rev-vdW-DF2 predicts that an ordered monolayer of the carboxylic acid C13H26O2 (R-COOH → RCOO* + ½ H2, R = dodecyl) on pristine (111) facet of Cu (remark: not checked against measurements; a small difference, which magnifies errors) has a ΔE_rxn per additional molecule for a coverage change from 3.64 to 4.55 nm⁻² (exothermic if negative) of -1.7 eV and a ΔE_rxn per additional molecule for a coverage change from 4.55 to 5.21 nm⁻² (exothermic if negative) of -1.5 eV.
r2SCAN+rVV10 on rev-vdW-DF2 geometries gives an ordered monolayer of the phosphonic acid C12H27O3P (R-PO(OH)2 → RPO3H* + ½ H2, R = dodecyl) on bare W(110) (remark: not checked against measurements; a small difference, which magnifies errors) a ΔE_rxn per additional molecule for a coverage change from 3.54 to 4.04 nm⁻² (exothermic if negative) of -4.4 eV and a ΔE_rxn per additional molecule for a coverage change from 4.04 to 4.72 nm⁻² (exothermic if negative) of -5.2 eV.
BEEF-vdW on rev-vdW-DF2 geometries predicts that an ordered monolayer of the sulfonic acid C12H26O3S (R-SO3H → RSO3* + H*, R = dodecyl, H* on a surface anion) on bare monoclinic HfO2(001) (remark: not checked against measurements; a small difference, which magnifies errors; at one density or more, includes a rearrangement of the surface) has a ΔE_rxn per additional molecule for a coverage change from 2.53 to 3.79 nm⁻² (exothermic if negative) of -2.4 eV.
BEEF-vdW on rev-vdW-DF2 geometries gives an ordered monolayer of the thiol C11H24OS (R-SH → RS* + H*, R = 11-hydroxyundecyl, H* on a surface anion) on Al2O3(0001) (α phase, clean surface) (remark: not checked against measurements; a small difference, which magnifies errors) a ΔE_rxn per additional molecule for a coverage change from 2.56 to 3.41 nm⁻² (exothermic if negative) of -2.9 eV and a ΔE_rxn per additional molecule for a coverage change from 3.41 to 5.11 nm⁻² (exothermic if negative) of -1.7 eV.